DFT results

1. double perovskite La2MgO6Pt: r2SCAN+D3(BJ)-ATM (remark: doubtful) CBM effective mass 1.76 m_e
2. Bi2GeSe5Sn in Cm, antimony atom occupying a tin lattice site, 1 in 4: DFT-HSE06 (remark: doubtful: the k-mesh, or the interpolation on it, may be too coarse) theoretical maximum bandgap in the neighbourhood of the Fermi energy 0.626 eV
3. LaMoO4 in C2/c, (010) surface, 11.4 Å film: DFT-r2SCAN average distance from each atom to its closest neighbor 1.944 Å, slab thickness d between the centres of the outermost atoms 10.79 Å, closest atom–atom distance 1.742 Å
4. CoPt5Ni6 in Immm: DFT-PBEsol E_f -0.1 eV/atom
5. MoTa8 in I4/mmm, (100) face, 14.7 Å film: DFT-PBEsol surface formation energy 2.8 J/m²
6. Co3Fe4 in R-3m, (10-11) face, 10.1 Å film: PBEsol+DMFT largest screened d-shell local moment in the paramagnetic phase 2.734 μ_B, maximum instantaneous local moment of a d shell 2.882 μ_B
7. CoFe2 in P-6m2: DFT-PBEsol density of states within about 0.4 eV of the Fermi energy 1.608 states/eV per atom
8. Cu7Al in R-3m, (11-20) surface, 6.4 Å film: DFT (LDA) density of states within about 0.2 eV of the Fermi energy 0.289 states/eV per atom
9. Cl6KNiRh in P312, neutral chlorine self-interstitial, 27-atom cell: TM total spin moment m_s of the cell 7 μ_B, largest atomic spin magnetic moment 1.540 μ_B
10. Co4Al5Si in P-1, Mn substituting for Co (12-fold site), 1 in 12: DFT-PBEsol density of states within about 0.4 eV of the Fermi energy 0.591 states/eV per atom, spin polarisation near the Fermi level -4.85 %, total spin moment m_s of the cell 2.248 μ_B, largest atomic spin magnetic moment 1.998 μ_B
11. TeZr2 in C2/m: HSEsol density of states within about 0.4 eV of the Fermi energy 0.546 states/eV per atom
12. Pb2TaRuO6 in R-3, (11-20) surface, 8.5 Å film: r2SCAN+rVV10 (remark: doubtful: it includes the strain energy of another functional's geometry) surface formation energy 1.5 J/m²